An O atom (bonded to 1 In and 3 Zn at 1.93 to 2.10 Å) in reduced-density amorphous InGaZnO4 (ρ = 5.53 g cm⁻³) (quenched sample no. 3, free of defects) was studied in r2SCAN with semicore states (remark: such values missed their lab check; a learned potential made the glass), where its ¹⁷O quadrupole coupling C_Q (eQV_zz/h) equals 1.91 MHz.